First-principles data

Formula, Space group, System, Method, Remark, Result
"α-Al2O3(1-102) (hydroxylated, terminal OH: 4.1 nm⁻², bridging OH: 4.1 nm⁻²)", -, "band of the bend of OH bonded to three Al (the 3rd highest in wavenumber of 4 such; one mode per cell) at the reacting site after the step O-H* + SiMe3(NMe2) → O-SiMe3* + HNMe2, 1.2 nm² cell", rev-vdW-DF2, such values missed their lab check in r2SCAN+rVV10; the product may have lower forms, wave number (harmonic) 1090 cm⁻¹
α-cristobalite SiO2(101) with 4.9 single silanols per nm², -, "band of the bend of OH bonded to Si (mixed with the Si-O stretch of OH bonded to Si; motion of the slab's own bonds; 2 modes per cell) at the reacting site before the step O-H* + SiMe2(NMe2)2 → O-SiMe2(NMe2)* + HNMe2, 1.6 nm² cell", r2SCAN+rVV10, such values missed their lab check in r2SCAN+rVV10, intensity-weighted mean harmonic frequency 982 cm⁻¹
β-Si3N4(0001) with 6.0 NH2 and 6.0 NH per nm², -, "band of the antisymmetric N-H stretch of NH2 bonded to Hf (2 modes per cell) at the reacting site after the step N-Hf(NH2)(NMe2)2* + NH3 → N-Hf(NH2)2(NMe2)* + HNMe2 (earlier: Hf(NMe2)4 binds at N-H and loses NMe2 as HNMe2, then NH3 replaces the grafted group's NMe2 with NH2, releasing HNMe2), 1.5 nm² cell", r2SCAN+rVV10, such values missed their lab check in r2SCAN+rVV10; the product may have lower forms, intensity-weighted mean harmonic frequency 3585 cm⁻¹; anharmonicity-corrected wavenumber (Morse model) 3427 cm⁻¹; harmonic frequency ω of the deuterated analog (D for H) 2640 cm⁻¹
zincblende SiGe, F-43m, "Sn_{Ge}-F_{i} complex, an ordered alloy, charge +1, C1 but nearly Cs symmetry, local vibrational mode: the 2nd highest of 5 found about its light atoms, mostly of atoms other than the defect's F", PBEsol at r2SCAN's lattice, "the defect has a further local mode, which wasn't calculated", harmonic frequency calculated in the 64-atom host supercell with one k-point 413 cm⁻¹
"NH2/H-terminated Si(100)-(2×1) (one of each per dimer, all NH2 on the same side of the dimer row)", -, "band of the Si-N stretch of NH2 bonded to Si (4 modes per cell) at the reacting site before the step N-H* + HfCl4 → N-HfCl3* + HCl, 1.2 nm² cell", rev-vdW-DF2, -, intensity-weighted mean harmonic frequency 788 cm⁻¹
clean Ru(0001), -, "band of the symmetric Si-C stretch of CH3 bonded to Ru and Si (one mode per cell) at the reacting site before the step SiMe3* → SiMe2* + Me* (earlier: SiMe3(NMe2) dissociates at its bond to NMe2), 1.0 nm² cell", rev-vdW-DF2, such values missed their lab check in r2SCAN+rVV10, wave number (harmonic) 556 cm⁻¹
α-gallium nitride, -, "Ge_{Ga}-N_{i} complex, charge +1, C1 but nearly Cs symmetry, local vibrational mode: the 3rd highest of 4, mostly of atoms other than the defect's N", HSE06 at r2SCAN's lattice, may lie within the host's longitudinal optical band, wave number within the harmonic approximation 769 cm⁻¹
cubic zinc telluride, -, "Cl_{Te}-P_{Te} complex, charge 0, Cs symmetry, local vibrational mode: the 3rd highest of 9, mainly a stretch of Zn-P", HSE06 at r2SCAN's lattice, -, harmonic frequency calculated in the 64-atom host supercell with one k-point 324 cm⁻¹
a-InGaZnO4 (6.9 OH/nm²), -, "band of the symmetric N-C stretch of CH3 bonded to N (one mode per cell) at the reacting site before the step O-H* + O-SiMe2(NMe2)* → (O)2SiMe2* + HNMe2 (earlier: SiMe2(NMe2)2 binds at O-H and loses NMe2 as HNMe2), 1.2 nm² cell", rev-vdW-DF2, "such values missed their lab check in r2SCAN+rVV10; one small patch, and a learned potential made the glass", wave number (harmonic) 918 cm⁻¹
clean Au(111), -, "band of the antisymmetric C-H stretch of CH3 bonded to Si (6 modes per cell) at the reacting site after the step SiMe3(NMe2) → SiMe3* + NMe2*, 1.2 nm² cell", DFT (PBEsol), such values missed their lab check in r2SCAN+rVV10; the real surface's full reconstruction is left out; the product may have lower forms, intensity-weighted mean harmonic frequency 3019 cm⁻¹
2H-MoS2, P63/mmc, "N on S's site next to N on S's site, 2H polytype, at the measured lattice, charge 0, D3h symmetry, local vibrational mode: the 3rd highest of 4, 2-fold degenerate", HSE06 hybrid DFT, the structure may be metastable in r2SCAN, wave number within the harmonic approximation 678 cm⁻¹
"hydroxylated monoclinic ZrO2(-111), with 4.5 bridging OH per nm²", -, "band of the bend of OH bonded to Hf and two Zr (the lower in wavenumber of 2 such; one mode per cell) at the reacting site before the step O-HfCl3* + H2O → O-HfCl2(OH)* + HCl (earlier: HfCl4 binds at O-H and loses Cl as HCl), 1.3 nm² cell", r2SCAN+rVV10, such values missed their lab check in r2SCAN+rVV10, wave number (harmonic) 651 cm⁻¹; harmonic frequency ω of the deuterated analog (D for H) 495 cm⁻¹
polar orthorhombic hafnium oxide, Pca2_1, "C_{O}-Sc_{Hf} complex, charge +3, at a 3-fold site of O, C1 symmetry, local vibrational mode: the highest of 3", HSE06 at r2SCAN's lattice, "its lab check passed, but had no case like this", wave number within the harmonic approximation 1367 cm⁻¹
4H-silicon carbide, P6_3mc, "B_{Si}-P_{Si} complex, 4H polytype, charge 0, Cs symmetry, local vibrational mode: the 2nd highest of 3 found about its light atoms, in a phonon gap", HSE06 at r2SCAN's lattice, "its lab check passed, but had no case like this; the defect has a further local mode, which wasn't calculated", wave number within the harmonic approximation 718 cm⁻¹
wurtzite aluminum nitride, -, "B_{Al}-Y_{Al} complex, charge 0, Cs symmetry, local vibrational mode: the 2nd highest of 3", r2SCAN meta-GGA, may lie within the host's longitudinal optical band, wave number within the harmonic approximation 938 cm⁻¹; harmonic local-mode frequency with boron-10 substituted for the defect's boron-11 atom 962 cm⁻¹
c-indium oxide, -, "N_{O} defect, charge +3, C1 symmetry, local vibrational mode: the only one, mainly a stretch of O-N", r2SCAN meta-GGA, "its lab check passed, but had no case like this", wave number within the harmonic approximation 1356 cm⁻¹; harmonic wavenumber after ¹⁴N → ¹⁵N isotopic substitution at the defect N atom 1332 cm⁻¹; harmonic frequency ω with an O atom 1.27 Å away from the defect's N labeled as ¹⁸O instead of ¹⁶O 1321 cm⁻¹